DFT results

Formula & Symmetry & System & expt. & Theory & Remark & Result \\
\hline
Ag8In3Sn & R3m & - & - & GGA-PBEsol & - & E_form 0.02 eV per atom \\
monoclinic Ba₂Li₄Sn₂SeS₅Te₂ & Cm & - & - & PET-OMat-S+D3(BJ) (machine-learned potential) & - & average volume per atom 25.8 Å^3/atom \\
orthorhombic In₄AlP₄Sb & Imm2 & biaxially strained by +3% in the (001) plane & - & GGA-PBEsol & - & strong optical absorption onset E_onset at 10 μm⁻¹ 1.722 eV; R(589 nm) 39.08 %; refractive index at 589 nm 4.090; refractive index at 193 nm 0.989; imaginary part of the refractive index at 193 nm 2.327 \\
cubic CsGaCl₃ & Pm3̄m & - & - & DFT-LDA & - & DOS near E_F (about ±0.2 eV) 0.173 states/eV per atom; Hill shear modulus 19.47 GPa; modulus of elasticity (Hill average) 50.49 GPa; elastic constant C11 67.89 GPa; elastic constant C12 28.12 GPa; elastic constant C44 19.20 GPa \\
In5Al3P4Sb4 & R3m & +0.8% biaxial strain in the (0001) plane & - & r²SCAN & - & average volume per atom 28.5 Å^3/atom \\
L10 NiFe & - & [001], [110] shear strain component = +2.25% & - & HSE12s & - & calculated energy band gap 0.00 eV \\
tetragonal Ti₅Fe₄Ni & P4/mmm & - & - & LDA+SOC & - & DOS near E_F (about ±0.2 eV) 0.789 states/eV per atom \\
hexagonal dicobalt silicide (Co₂Si) & P6₃/mmc & - & Co2Si (Pnma): formation enthalpy -115 kJ/mol, or -0.399 eV/atom (298 K) & AM05 & - & E_form -0.51 eV per atom \\
MgSc2TiO & P4/mmm & on the lattice of MgSc2ZrO & - & r²SCAN & - & DOS near E_F (about ±0.2 eV) 0.801 states/eV per atom \\
monoclinic Li₃UO₄ & P2/c & - & - & GGA-PBEsol & - & mass per unit volume 6.219 g/cm^3; mean nearest-neighbor separation 2.087 Å; a-axis lattice constant 5.189 Å; b-axis lattice constant 6.361 Å; unit cell dimension c 5.507 Å; conventional unit-cell parameter β 108.5 deg \\
cubic Fe₃Ge & Pm3̄n & - & - & mBEEF & - & E_form -0.16 eV per atom \\
KBaGeO3F & P-6m2 & - & - & vdW-DF & - & electron effective mass m* 0.62 m₀ \\
cubic AgCu₇ & Fm3̄m & - & - & GFN1-xTB (tight binding) & without LO-TO splitting & ω_max(Γ) 185 1/cm \\
cubic TiRhCoCd & F4̄3m & - & - & PBEsol+DMFT & - & long-time d-shell moment in the paramagnet (maximum over sites) 0.168 Bohr magnetons; max. instantaneous d moment 1.596 Bohr magnetons; m*/m_band 1.345 \\
tetragonal Ga₃BP₄ & I4̄2m & - & - & GGA-PBEsol & - & average volume per atom 17.6 Å^3/atom \\
orthorhombic C₄H₆I₂N₂Zn & Cmcm & at p = 8 GPa & - & rVV10 & without LO-TO splitting & ω_max(Γ) 3190 1/cm \\
cubic Cs₃RhH₆ & Fm3̄m & - & - & GW (G0W0 from HSE06) & - & calculated energy band gap 4.84 eV \\
cubic VMn₃ & Pm3̄m & - & - & GGA-PBEsol & without LO-TO splitting & ω_max(Γ) 375 1/cm \\
monoclinic Y₆As₂P₃Te & C2/m & using the La₆As₂P₃Te cell parameters & - & HSE & - & DOS near E_F (about ±0.4 eV) 0.216 states/eV per atom \\
triclinic C₇H₇FO₄ & P1̄ & - & - & r²SCAN+D3(BJ) & - & E_form -0.65 eV per atom \\
Li2CdSTe & P3m1 & - & - & DFT-LDA & doubtful: it includes the strain energy of another functional's geometry & E_form -0.92 eV per atom \\
MgSn3S2Se2 & R-3m & - & - & r²SCAN & - & average volume per atom 24.3 Å^3/atom \\
orthorhombic WTiMo₂S₈ & Imm2 & under uniaxial strain of +0.8% in the [001] direction & - & r²SCAN+D3(BJ) & - & DOS near E_F (about ±0.4 eV) 0.252 states/eV per atom; E_strain 0.659 meV/atom; longitudinal stress in uniaxial tension (+) or compression (−) 1.615 GPa \\
tetragonal lead(II) tungstate (PbWO₄) & I4₁/amd & - & PbWO4 (I41/a): static permittivity 21.4 (ceramic, microwave frequency) & GGA-PBEsol & - & static k value 20.4 \\